* amorphous HfO₂ surface with an OH density of 6.7 nm⁻², reaction O-H* + CoCp(CO)2 → O-Co(CO)2* + CpH (CoCp(CO)2 = dicarbonyl(cyclopentadienyl)cobalt), 1.19 nm² cell: HSE06-D3(BJ)//r2SCAN+rVV10 (remark: not checked against measurements; one patch of a glass that a learned potential made; other bonds change too) reaction energy from the separated reactants to the adsorbed products 0.51 eV, net reaction energy with reactants and products at infinite separation 0.54 eV, desorption energy of the gaseous by-product 0.03 eV
* bare (0001) face of ruthenium, reaction C4H7O2* + H2O → nPrCOOH + OH* at a full inhibitor layer of butanoic acid (bound by nPrCOOH → C4H7O2* + ½ H2; 6.3 per nm²), 1.57 nm² cell, gas at 10 Pa: transition-state theory on rev-vdW-DF2//r2SCAN+rVV10 (remark: r2SCAN+rVV10 missed its lab check on layers' densities and losses; the saddle may be that of another motion) log10(k_rev/s⁻¹) at 250 °C 12.5, log10 γ (γ = reaction probability per collision) at 250 °C -9.5
* bare (0001) face of cobalt, H2O adsorbed on a full inhibitor layer of butylphosphonic acid (bound by BuPO3H2 → PC4H10O3* + ½ H2; 5.4 per nm²), 1.47 nm² cell: rev-vdW-DF2//r2SCAN+rVV10 (remark: r2SCAN+rVV10 missed its lab check on layers' densities and losses) molecular adsorption energy, E(surface + molecule) − E(surface) − E(molecule) 0.00 eV
* bare (111) face of copper, dicarbonyl(cyclopentadienyl)(ethyl)ruthenium adsorbed on a full inhibitor layer of aniline (bound by aniline → C6H6N* + ½ H2; 5.4 per nm²), less one molecule per cell,, 1.48 nm² cell, gas at 10 Pa: transition-state theory on rev-vdW-DF2//r2SCAN+rVV10 (remark: not checked against measurements; with estimated vibrations) base-10 logarithm of the equilibrium fractional coverage of the intact adsorbate at 250 °C, without reactions -9.9
* amorphous Si₃N₄ bearing 4.3 fluorine atoms and 4.3 NH groups per square nanometer, reaction N-H* + Ru(PhEt)(Et-chd) → N-Ru(Et-chd)(PhEt·H)* (Ru(PhEt)(Et-chd) = (1-ethyl-1,4-cyclohexadiene)(ethylbenzene)ruthenium), 1.16 nm² cell: HSE06-D3(BJ)//r2SCAN+rVV10 (remark: r2SCAN+rVV10 missed its lab check on barriers; a higher saddle may lie on the way; a lower path may exist; crowded by its periodic images; its edge-sharing tetrahedra may be unusually reactive; one patch of a glass that a learned potential made; the slab has a lower form) activation energy from the adsorbed state 2.53 eV
* bare (110) face of tungsten, MoCl5 adsorbed on a full inhibitor layer of FC6H4NH2 (bound by FC6H4NH2 → C6H5NF* + ½ H2; 2.7 per nm²), 1.48 nm² cell, gas at 10 Pa: transition-state theory on rev-vdW-DF2//r2SCAN+rVV10 (remark: not checked against measurements; each molecule is taken to wait as the bound ion; it binds more strongly between the inhibitors; the adsorbed precursor is ionized, so this holds only at about one per cell; with estimated vibrations) base-10 logarithm of the equilibrium fractional coverage of the intact adsorbate at 400 °C, without reactions -3.3
* bare (110) face of molybdenum, reaction C4H11OSi* → CH3* + C3H8OSi* at a full inhibitor layer of methoxytrimethylsilane (bound by SiMe3(OMe) → SiC4H11O* + ½ H2; 2.6 per nm²), 1.54 nm² cell: rev-vdW-DF2//r2SCAN+rVV10 (remark: r2SCAN+rVV10 missed its lab check on layers' densities and losses; other bonds change too; the products may lie far above their lowest places) energy of reaction to the adsorbed products 0.07 eV
* dimerized Si(100)-(2×1) surface saturated with one H atom per dimer atom, reaction SnCl4 → SnCl3* + Cl*, 1.18 nm² cell, gas at 10 Pa: transition-state theory on HSE06-D3(BJ)//r2SCAN+rVV10 (remark: r2SCAN+rVV10 missed its lab check on sticking probabilities; an approximate top, which may be no true saddle; the product can fall back, so it assumes a further step that takes 1 s; with estimated vibrations) common logarithm of the net per-site reaction rate in s⁻¹ at 150 °C, competition from other reactions ignored -8.7, common logarithm of the net per-site reaction rate in s⁻¹ at 250 °C, competition from other reactions ignored -6.9, common logarithm of the net per-site reaction rate in s⁻¹ at 350 °C, competition from other reactions ignored -5.7, common logarithm of the net per-site reaction rate in s⁻¹ at 450 °C, competition from other reactions ignored -5.5
* amorphous Al₂O₃ surface with an OH density of 7.2 nm⁻², reaction C8H11O3Si* + H2 → C8H12O3Si + H* at a full inhibitor layer of trimethoxy(phenyl)silane (bound by SiPh(OMe)3 + H* → SiC8H11O2* + CH4O; 1.8 per nm²), 1.11 nm² cell: HSE06-D3(BJ)//r2SCAN+rVV10 (remark: r2SCAN+rVV10 missed its lab check on layers' densities and losses; crowded by its periodic images; one patch of a glass that a learned potential made; the slab has a lower form) activation energy from the adsorbed state 1.81 eV, ΔETS (vs. separated reactants) 1.71 eV
* OH-terminated a-MoO₃ (4.1 OH/nm²) as a model for molybdenum native oxide, reaction O-H* + Hf(MeCp)2Me2 → O-Hf(MeCp)Me2* + MeCpH (Hf(MeCp)2Me2 = dimethylbis(methylcyclopentadienyl)hafnium), 1.46 nm² cell, gas at 10 Pa: transition-state theory on rev-vdW-DF2//r2SCAN+rVV10 (remark: this method missed its lab check on sticking probabilities; an upper limit; from a constrained structure, not a true saddle; one patch of a glass that a learned potential made; with estimated vibrations) common logarithm of the net per-site reaction rate in s⁻¹ at 150 °C, competition from other reactions ignored -3.1, common logarithm of the net per-site reaction rate in s⁻¹ at 250 °C, competition from other reactions ignored -2.8, common logarithm of the net per-site reaction rate in s⁻¹ at 350 °C, competition from other reactions ignored -2.6, common logarithm of the net per-site reaction rate in s⁻¹ at 450 °C, competition from other reactions ignored -2.5
* amorphous SiO₂ surface with an OH density of 4.1 nm⁻², HfCl4 adsorbed on a full inhibitor layer of (tert-butyl)(dimethylamino)dimethylsilane (bound by SiMe2(tBu)(NMe2) + H* → SiC6H15* + C2H7N; 2.1 per nm²), 1.45 nm² cell: transition-state theory on rev-vdW-DF2//r2SCAN+rVV10 (remark: not checked against measurements; one patch of a glass that a learned potential made; the slab has a lower form; with estimated vibrations) activation energy for molecular desorption from the Arrhenius equation at 250 °C 0.53 eV, log10 of the rate coefficient for molecular desorption in s⁻¹ at 150 °C 11.4, log10 of the rate coefficient for molecular desorption in s⁻¹ at 250 °C 12.6
* clean (100)-oriented TiN surface, reaction Y(MeCp)3 → C18H20Y* + H* (by C-H scission, on the surface's metal atoms; Y(MeCp)3 = tris(methylcyclopentadienyl)yttrium) at a full inhibitor layer of aniline (bound by aniline → C6H6N* + ½ H2; 4.5 per nm²), 1.78 nm² cell: r2SCAN+rVV10 (remark: not checked against measurements; a product has no bond to the surface, and might desorb; other bonds change too) reaction energy from the separated reactants to the adsorbed products 1.14 eV
* amorphous WO₃, OH coverage 4.1 nm⁻² (native WOx model), MoO2Cl2 adsorbed on a full inhibitor layer of butylphosphonic acid (bound by BuPO3H2 + OH* → PC4H10O3* + H2O; 1.4 per nm²), 1.46 nm² cell: HSE06-D3(BJ)//r2SCAN+rVV10 (remark: not checked against measurements; includes a rearrangement of the surface; one patch of a glass that a learned potential made) molecular adsorption energy, E(surface + molecule) − E(surface) − E(molecule) -0.82 eV
* disordered RuO₂/Ru(0001) with 3.8 OH nm⁻², a stand-in for ruthenium's native oxide, reaction O-H* + Ru(EtCp)2 → O-Ru(EtCp)* + EtCpH (Ru(EtCp)2 = bis(ethylcyclopentadienyl)ruthenium) at a full inhibitor layer of butanethiol (bound by BuSH + OH* → C4H9S* + H2O; 3.8 per nm²), less one molecule per cell,, 1.57 nm² cell, gas at 10 Pa: transition-state theory on r2SCAN+rVV10 (remark: not checked against measurements; a spectator ligand has slipped on or left its metal; an unconfirmed saddle; its electronic state is in doubt; one patch of a glass that a learned potential made; the reference layer relaxed to a lower form; with estimated vibrations) common logarithm of the net per-site reaction rate in s⁻¹ at 150 °C, competition from other reactions ignored -35.1, common logarithm of the net per-site reaction rate in s⁻¹ at 250 °C, competition from other reactions ignored -28.7, common logarithm of the net per-site reaction rate in s⁻¹ at 350 °C, competition from other reactions ignored -24.4
* bare CoSi2(111), ending in a Si-Co-Si trilayer, reaction Ru(tmm)(CO)3 → Ru(tmm)(CO)2* + CO* (Ru(tmm)(CO)3 = tricarbonyl(trimethylenemethane)ruthenium) at a full inhibitor layer of (dimethylamino)trimethylsilane (bound by SiMe3(NMe2) → SiC5H14N* + H*; 2.7 per nm²), 1.10 nm² cell, gas at 10 Pa: transition-state theory on r2SCAN+rVV10 (remark: not checked against measurements; a higher saddle may lie on the way; a spectator ligand has slipped on or left its metal; from a constrained structure, not a true saddle; the product can fall back, so it assumes a further step that takes 1 s; the top may be a constrained point on the way into the layer; with estimated vibrations) common logarithm of the net per-site reaction rate in s⁻¹ at 150 °C, competition from other reactions ignored -31.9, common logarithm of the net per-site reaction rate in s⁻¹ at 250 °C, competition from other reactions ignored -28.8, common logarithm of the net per-site reaction rate in s⁻¹ at 350 °C, competition from other reactions ignored -26.7
* wurtzite CoO(0001) with 5.7 bridging OH per nm² (a model of cobalt's native oxide), reaction O-H* + HfCl4 → O-HfCl3* + HCl at a full inhibitor layer of (dimethylamino)trimethylsilane (bound by SiMe3(NMe2) + H* → SiC3H9* + C2H7N; 2.8 per nm²), 1.40 nm² cell: rev-vdW-DF2//r2SCAN+rVV10 (remark: not checked against measurements; from a constrained structure, not a true saddle; the inhibitors move aside, over an unknown barrier; the top may be a constrained point on the way into the layer; this method nearly closes the oxide's gap) ΔETS (vs. separated reactants) 1.27 eV, shift of the transition-state energy by the inhibitor, inhibited less uninhibited surface, each at its best site 3.32 eV